First-principles data

Formula; Symmetry; Case; Theory; Remark; Result
La6As2SbBi3; C2/m; at 6 GPa; rMGGAC; -; calculated band gap 0.00 eV
RuV2Ti; F-43m; -; vdW-DF-C09; -; "density of states within about 0.2 eV of the Fermi level 1.116 states/eV per atom; mean Fermi velocity 3.843 10⁵ m/s"
CuIn3As2S2; P-4m2; on the lattice of CuIn3P2S2; HSE06; -; calculated smallest direct gap 0.807 eV
Hg2Cd3SeTe4; R3m; -2.4% biaxial strain in the (10-10) plane, other dimensions held; r²SCAN; without LO-TO splitting; highest zone-center phonon frequency 175 cm-1
Ta3Ti3C2N4; P3m1; -; r²SCAN; -; volume 10.3 Å³/atom
In2AlTi6N3; C2/m; -; r²SCAN; -; "density of states within about 0.4 eV of the Fermi level 0.510 states/eV per atom; highest zone-centre vibration of the computed cell 602.0 cm⁻¹; energy of mixing from Ti2InN and Ti2AlN in the R-3m structure 5.405 meV/atom"
Al8CoSc2; P4/mmm; -; r²SCAN; -; phonon-limited resistivity at 300 K 12.2 μΩ cm
Pb3Se4; C2/m; -; GGA-PBEsol; -; "density of states within about 0.2 eV of the Fermi level 0.504 states/eV per atom; shear modulus (Hill average) 10.17 GPa; Young's modulus (Hill average) 27.71 GPa; Poisson's ratio (Hill average) 0.363; longitudinal speed of sound in a polycrystal 2.497 km/s; transverse speed of sound in a polycrystal 1.159 km/s"
Nb2W2SSe7; P3m1; -; TASK; -; density of states within about 0.4 eV of the Fermi level 0.375 states/eV per atom
InAgCl4; I-4; at 3 GPa; LDA (VWN); -; calculated smallest direct gap 2.153 eV
MgAuCa2; P4/mmm; on the lattice of Ca2AuAg; HSE06; -; "density of states within about 0.2 eV of the Fermi level 0.737 states/eV per atom; mean Fermi velocity 5.242 10⁵ m/s"
ordered In0.8Al0.2N; R3m; -4.5% uniaxial strain along [1-100]; optPBE-vdW; -; "energy relative to the unstrained cell 14.43 meV/atom; uniaxial stress, positive in tension -6.390 GPa"